DFT results

At the r²SCAN + Boltzmann transport with a constant mean free path level, Lu3Pd4 (R-3) (r2SCAN-relaxed structure) (remark: this method missed its lab check; the mean Hall coefficient's sign depends on the scattering that is assumed; the bands' parts of the mean Hall coefficient nearly cancel, so unequal scattering could change even its sign) shows an ordinary Hall effect (OHE) coefficient in a weak a-axis magnetic field at 295 K (negative for electrons) of 2.24 ×10⁻¹⁰ m³/C, a RH (ordinary, B → 0, B ∥ c, T = 295 K, negative if electron-like) of 0.691 ×10⁻¹⁰ m³/C and a direction-averaged initial slope dρ_H/dB of the ordinary Hall resistivity at 295 K (negative if electron-like) of 1.73 ×10⁻¹⁰ m³/C.
According to r²SCAN with spin–orbit coupling + a Boltzmann size-effect model, B2 OsAl (single-crystalline, specularity parameter p = 0, average over crystal orientations) (remark: not checked against measurements; its bulk resistivity comes from a calculation that missed its lab check) has a thin-film resistivity at 295 K and 5 nm thickness of 13.6 μΩ cm, a thin-film resistivity at 295 K and 10 nm thickness of 10.7 μΩ cm, a thin-film resistivity at 295 K and 20 nm thickness of 9.15 μΩ cm and a thin-film resistivity at 295 K and 50 nm thickness of 8.27 μΩ cm.